| compound | functional | remark | result |
|---|---|---|---|
| amorphous Hf0.6Ta0.4O2.2 on InP | r²SCAN with hybrid band edges | a learned potential made the glass; this method failed its lab check | conduction band discontinuity (Hf0.6Ta0.4O2.2 minus InP) 2.285 eV; valence band discontinuity (barrier for holes from InP into Hf0.6Ta0.4O2.2) 2.296 eV |
| Hf2Ga–4H-SiC (0001) interface | r²SCAN with HSE06 band edges | this method failed its lab check | Schottky barrier Φn 0.96 eV; Schottky barrier Φp 2.17 eV |